| formula | space group | case | method | remark | result |
|---|---|---|---|---|---|
| h-BN-like Ga0.75Sc0.25N with 4.17% Y substitution on the cation sublattice, layers constrained to be planar | - | fully relaxed, single Ga34Sc12Y2N48 SQS | r2SCAN+rVV10 | not checked against measurements | total energy difference with respect to the wurtzite phase 243.4 meV per formula unit |
| perovskite-type BaTiO3 in which tin replaces 7 of the titanium atoms in 8 formula units | - | disorder modeled by one quasirandom supercell at zero stress | HSE06 on r2SCAN+rVV10 geometries | not checked against measurements | relative energy ΔE referenced to 0.125 perovskite BaTiO3 and 0.875 perovskite BaSnO3 5.5 meV per formula unit |
| Ti(N(CH3)2)3(NH3)Cp adsorbed on N/Ti-terminated TiN(100) | - | - | rev-vdW-DF2 | - | d_Ti–C of the adsorbed species 2.61 Å |
| the reaction Ni(iPr-amd)2* → Ni(CH3CH(CH3)NC(CH2)NCH(CH3)CH3)(iPr-amd)* + H* on Ni/Si-terminated NiSi(111) | - | iPr-amd: N,N'-diisopropylacetamidinate | optB88-vdW//rev-vdW-DF2 | the same calculation in rev-vdW-DF2 missed its lab check | E_TS − E_IS, with the adsorbed reactant as initial state 1.21 eV; E_a,app (from the gas-phase reactant) -2.59 eV |
| H2O2-induced oxidation in water of the Si–Ge linkage in a Si(GeH3)(OH)2–GeH3 cluster representing SiGe | - | multistep oxidation in 1 M etchant with 3 extra explicit solvent waters | ωB97M-V/SMD//B3LYP-D4 | this method missed its lab check | free energy of the pre-reaction complex with respect to the isolated reactants at 25 °C 21.1 kJ mol⁻¹; Gibbs free energy difference ΔG at 25 °C of transition state 1 (Si-O formation accompanied by H transfer) with respect to the sum of the isolated reactants 69.5 kJ mol⁻¹; relative Gibbs energy of the intermediate adduct (25 °C, separated reactants taken as zero) 68.4 kJ mol⁻¹; Gibbs energy of the second transition state relative to the separated reactants (Ge-O forms, Si-Ge breaks, O-O breaks and 2 H transfers, 25 °C) 99.2 kJ/mol; Gibbs free energy of the product complex relative to the separated reactants at 25 °C -455.1 kJ mol⁻¹ |
| monoclinic HfO2 | P21/c | Nb on Hf's site, charge +1, no free-carrier scattering, 1e20 defects/cm³, averaged over directions | HSE06 (partly with r2SCAN force constants) + T-matrix and Boltzmann transport | the same calculation in r2SCAN missed its lab check on dopants that give free carriers; the defect's scattering is probably a little low; the host's anharmonic force constants fit less well than usual | drop in κ_lat at T = 300 K 4.7 %; defect contribution to the thermal resistivity at 300 K 3.8 m K/kW |
| Ge in place of one Si atom 4.6 Å below the Si-terminated NiSi2(111) surface | - | - | BEEF-vdW on rescaled rev-vdW-DF2 geometries | the same calculation in rev-vdW-DF2 missed its lab check on pure metals | Ge_Si defect formation energy with chemical potentials from solid Ge and solid Si 0.46 eV |
| SrTiO3 | Pm-3m | cubic perovskite structure, in tension along [111], other stresses relaxed | r2SCAN | in r2SCAN the structure is unstable, or nearly so, even before it's strained; run without spin, though a magnetic state lies lower at the highest stress | strain perpendicular to both the pulling direction and [1-10] at 1% axial extension -0.2 %; strain perpendicular to both the pulling direction and [1-10] at 2.5% axial extension -0.6 %; strain perpendicular to both the pulling direction and [1-10] at 5% axial extension -1.1 %; strain perpendicular to both the pulling direction and [1-10] at 7.5% axial extension -1.6 %; strain perpendicular to both the pulling direction and [1-10] at 10% axial extension -2.0 %; strain perpendicular to both the pulling direction and [1-10] at 12.5% axial extension -2.4 % |
| aqueous [Al(SO4)2(H2O)4]⁻ | - | octahedral, singlet, ligand bound by 2 sulfuryl O; ligand, in any protonation state: sulfate | ωB97M-V/SMD//B3LYP-D4 with no outer waters | - | HOMO level -10.174 eV; E(LUMO) (may correspond to a diffuse state) 0.537 eV; ΔE_solv (continuum model) -448.8 kJ mol⁻¹; dipole moment μ about the centre of mass 21.59 D |
| silicon (space group Fd-3m) substitutionally doped with lead to 7.7×10²⁰ atoms/cm³ (1.56 atomic percent) | - | periodic dopants in charge state q = 0, undoped lattice parameters from r2SCAN, w/o SOC | r2SCAN | the same calculation in HSE06 missed its lab check | calculated dopant-induced band-gap change ΔE_g between host-derived band edges -0.072 eV |
| the gas-phase dissociative electron attachment e⁻ + SiOCl2 → SiCl2⁻ + O | - | - | r2SCAN-D4//ωB97X-D3(BJ) | not checked against measurements | 0 K thermochemical limit for the reaction 4.28 eV |
| In-Ga-Zn oxide (amorphous, 1:1:4 metal atomic ratio) | - | Zn atom (bonded to 4 O; 2.99 Å from the defect) at an O vacancy (charge 0; the missing O was bonded to 2 In and 2 Zn; nearest metals In at 1.8 Å, In at 2.2 Å, Zn at 2.4 Å, Zn at 3.0 Å and Zn at 3.4 Å) | HSE06 on r2SCAN geometries | such values missed their lab check; a learned potential made the glass; it may ionize in a larger cell | ⁶⁷Zn quadrupolar coupling constant C_Q -24.1 MHz |
| the gas-phase dissociative ionization e⁻ + Rh(OAc) → Rh + OAc⁺ (rearranged) + 2 e⁻ | - | - | ωB97M-V//ωB97X-D3(BJ) | not checked against measurements; a ground state's spin is unsure; an atom's spin-orbit lowering may be too small | 0 K thermochemical limit for the reaction 11.46 eV |
| SiH3OH* → SiH3* + OH* on Si-terminated tetragonal WSi2(112) | - | - | harmonic transition-state theory on r2SCAN+rVV10//rev-vdW-DF2 | the same calculation in rev-vdW-DF2 missed its lab check on barriers | log10 of the forward rate constant in s⁻¹ at 200 °C 6.4; log10 of the forward rate constant in s⁻¹ at 300 °C 7.3; log10 of the forward rate constant in s⁻¹ at 400 °C 7.9; log10(k_rev/s⁻¹) at 300 °C, per site at unit coverages -2.5; base-10 logarithm of the reactive sticking coefficient at 300 °C -3.3 |
| InGaZnO4 in the amorphous state | - | In atom (bonded to 5 O; to 6 O without the defect; 2.47 Å from the defect) at an O vacancy holding one H (charge +1; as H on metal; the missing O was bonded to 3 In and 1 Zn; nearest metals Zn at 1.8 Å, In at 2.1 Å, In at 2.4 Å, In at 2.5 Å and Ga at 3.6 Å) | HSE06 on r2SCAN geometries | such values missed their lab check, which had only other elements; a learned potential made the glass | C_Q(¹¹⁵In) -207 MHz |
| β-Si3N4 | P63/m | Ti on Si's site next to a vacancy of N, charge -3, spin 1, on the N site with 3 Si at a mean 1.74 Å, about Cs symmetry, nucleus: Si with 4 N at 1.67 to 1.74 Å, 4.96 Å from the atom with the most spin, mean of 2 alike | PBEsol on HSE06 geometries | the ground state is unsure | site spin magnetisation (Voronoi-cell integration) 0.007 electrons |